We ran DFT-PBEsol on the (11-20) facet of ScHfN2 [R-3m, No. 166] (7.9 Å thick) and found that its density of states within about 0.2 eV of the Fermi level is 0.381 states/eV per atom.
We ran DFT-PBEsol on the (100) facet of SrPdZnSn2 [P4/nmm, No. 129] (9.1 Å thick) and found that its surface energy is 0.86 J/m2.
When Cl_S (site 1 of 3) in La3CrAlS7 [P6_3, No. 173] (1/14 substitution) is calculated with HISS, the calculated widest gap near the Fermi level is 0.659 eV, the net spin moment of the cell is 9 μB and the largest spin moment on one atom is 4.004 μB.
When Mg8Rh2Au [C2/m, No. 12] is calculated with DFT-PBEsol, the formation energy is -0.34 eV/atom.
We ran DFT-PBEsol on In substituting for Cd (site 4 of 4) in Cd2ZnS2Se [P1] (1 in 8) and found that its calculated widest gap near the Fermi level is 0.612 eV and its calculated gap between filled and empty levels is 0.000 eV.
When Pb_Sb (5-fold site) in Sr2MgIr4Sb3 [P-4m2, No. 115] (1/12 substitution) is calculated with r2SCAN+SOC, the density of states within about 0.4 eV of the Fermi level is 0.474 states/eV per atom.
When the (11-20) facet of ordered Cd0.5Hg0.5Te [P3m1, No. 156] (4.6 Å thick) is calculated with HSE03, the calculated band gap is 2.42 eV.
We ran AM05 on IrCuAl2 [Fm-3m, No. 225] and found that its density of states within about 0.4 eV of the Fermi level is 0.374 states/eV per atom.
We ran DFT-r2SCAN on Hg_Ga in HfCoNiGa [F-43m, No. 216] (1/8 substitution) and found that its density of states within about 0.4 eV of the Fermi level is 0.285 states/eV per atom, its spin polarisation near the Fermi level is 40.72 %, its net spin moment of the cell is 14.95 μB and its largest spin moment on one atom is 1.481 μB.
When a neutral Te vacancy in IrPd2Te6 [P-31m] (27-atom cell, from the pure elements) is calculated with DFT-HSE06 (remark: doubtful: it includes the strain energy of another functional's geometry), the formation energy is 1.87 eV.
We ran PET-OMat-S (machine-learned potential) on PdZn5 [Amm2, No. 38] and found that its formation energy is -0.21 eV/atom.
When Ti_Zn (site 2 of 2) in Zn3V2O8 [Cmce, No. 64] (1/6 substitution) is calculated with DD-r2SCANH, the calculated gap between filled and empty levels is 2.703 eV, the net spin moment of the cell is 2 μB and the largest spin moment on one atom is 0.772 μB.